Computed values

Task: estimate the r2SCAN meta-GGA result for Ti4MoWAl6 (C2/m) ([010] axis strained by +1.6%, remaining dimensions unchanged).
Answer: average nearest-neighbor distance ⟨dNN⟩ 2.699 angstrom, shortest W nearest-neighbour distance 2.688 angstrom and longest W–neighbour distance in the first coordination sphere 2.944 angstrom

Q: What does r2SCAN meta-GGA give for FeIr2Cd3 (P4/mmm) (same cell size and shape as FeIr2Al3)?
A: The average nearest-neighbor distance ⟨dNN⟩ is 2.531 angstrom and the average Cd-site bond length (first coordination sphere) is 2.674 angstrom.

Q: What does DFT (PBEsol) give for La4Cu3Ge (Pmm2) ((001) biaxial strain, ε∥ = +2.4%, ε⊥ = 0)?
A: The average nearest-neighbor distance ⟨dNN⟩ is 2.839 angstrom, the shortest La nearest-neighbour distance is 3.037 angstrom and the longest La–neighbour distance in the first coordination sphere is 3.204 angstrom.

Task: estimate the r²SCAN+D3(BJ) result for TiMo3S2Se6 (P3m1) ((0001) biaxial strain, ε∥ = -4.5%, ε⊥ = 0).
Answer: average nearest-neighbor distance ⟨dNN⟩ 2.458 angstrom, shortest Ti nearest-neighbour distance 2.484 angstrom and longest Ti–neighbour distance in the first coordination sphere 2.490 angstrom

Task: estimate the r²SCAN+D3(BJ) result for 3R-MoSe2 (R3m) (+2.4% biaxial strain in the (0001) plane, other dimensions held).
Answer: average nearest-neighbor distance ⟨dNN⟩ 2.546 angstrom, shortest Mo nearest-neighbour distance 2.545 angstrom and longest Mo–neighbour distance in the first coordination sphere 2.546 angstrom

Q: What does r2SCAN meta-GGA give for NaRhF6 (R-3) ((0001) biaxial strain, ε∥ = -2.4%, ε⊥ = 0)?
A: The average nearest-neighbor distance ⟨dNN⟩ is 1.915 angstrom, the shortest Rh nearest-neighbour distance is 1.866 angstrom and the longest Rh–neighbour distance in the first coordination sphere is 1.866 angstrom.

Q: What does r2SCAN meta-GGA give for half-Heusler TiPtGe (F-43m) (+2% uniaxial strain along [111], other dimensions held)?
A: The average nearest-neighbor distance ⟨dNN⟩ is 2.587 angstrom, the shortest Ge nearest-neighbour distance is 2.588 angstrom and the longest Ge–neighbour distance in the first coordination sphere is 2.612 angstrom.

Q: What does r2SCAN meta-GGA give for Ca2ThS4 (Cmmm) (-4.5% uniaxial strain along [001], other dimensions held)?
A: The average nearest-neighbor distance ⟨dNN⟩ is 2.783 angstrom, the shortest Th nearest-neighbour distance is 2.759 angstrom and the longest Th–neighbour distance in the first coordination sphere is 2.783 angstrom.

Task: estimate the r2SCAN meta-GGA result for Zr2Si3C5 (I-4m2) (same cell size and shape as Ti2Si3C5).
Answer: average nearest-neighbor distance ⟨dNN⟩ 1.923 angstrom and avg. NN distance at the Zr site (4 neighbors) 2.091 angstrom

Task: estimate the r2SCAN meta-GGA result for MgY3N (Pm-3m) ((001) biaxial strain, ε∥ = +3%, ε⊥ = 0).
Answer: average nearest-neighbor distance ⟨dNN⟩ 2.682 angstrom, shortest Mg nearest-neighbour distance 3.503 angstrom and longest Mg–neighbour distance in the first coordination sphere 3.554 angstrom

Task: estimate the r2SCAN meta-GGA result for Ba2CoGa (R3m) ([11-20] axis strained by +1%, remaining dimensions unchanged).
Answer: average nearest-neighbor distance ⟨dNN⟩ 2.887 angstrom, shortest Co nearest-neighbour distance 2.482 angstrom and longest Co–neighbour distance in the first coordination sphere 2.493 angstrom

Q: What does r2SCAN meta-GGA give for SrTa2O6 (C2/m) (on the lattice of CaTa2O6)?
A: The average nearest-neighbor distance ⟨dNN⟩ is 1.922 angstrom and the avg. NN distance at the Sr site (6 neighbors) is 2.437 angstrom.

Q: What does DFT (PBEsol) give for Ta2O5 (tantala) (Fdd2) (same cell size and shape as V2O5) (remark: doubtful)?
A: The average nearest-neighbor distance ⟨dNN⟩ is 1.872 angstrom.

Q: What does DFT (PBEsol) give for WTa2Pt (P4/mmm) (on the lattice of WMo2Pt)?
A: The average nearest-neighbor distance ⟨dNN⟩ is 2.768 angstrom and the avg. NN distance at the Ta site (12 neighbors) is 2.781 angstrom.

Task: estimate the r2SCAN meta-GGA result for AlB2 (aluminum diboride) (P6/mmm) ([11-20] axis strained by +2.4%, remaining dimensions unchanged).
Answer: average nearest-neighbor distance ⟨dNN⟩ 1.946 angstrom, shortest B nearest-neighbour distance 1.731 angstrom and longest B–neighbour distance in the first coordination sphere 1.759 angstrom

Q: What does r2SCAN meta-GGA give for ScInAl2N4 (C2/m) ((100) biaxial strain, ε∥ = +1.6%, ε⊥ = 0)?
A: The average nearest-neighbor distance ⟨dNN⟩ is 2.134 angstrom, the shortest In nearest-neighbour distance is 2.279 angstrom and the longest In–neighbour distance in the first coordination sphere is 2.289 angstrom.